Simulation summary

| Crystal | Space group | System | Theory | Result |
|---|---|---|---|---|
| YSc4CuS8 | R3m | substitutional arsenic impurity at the sulfur site (As_S) (next to 1 Cu and 3 Sc), 1 in every 16 substituted | HSE06 hybrid DFT | theoretical largest gap near EF 1.339 eV; theoretical highest occupied to lowest unoccupied eigenvalue gap 0.000 eV |
| NaSr3Sb2H | Immm | - | HSE06 hybrid DFT | theoretical direct gap Eg,dir 1.617 eV |
| WMoS3Se | P2/m | 2D sheet, 2 monolayers | rev-vdW-DF2 | EA 4.51 eV |
| Cu3Co2Pt4 | C2/m | - | PBEsol+DMFT | highest long-lived on-site d-electron moment in the paramagnetic (PM) phase 1.766 Bohr magnetons; instantaneous d-shell moment (maximum over sites) 1.952 Bohr magnetons |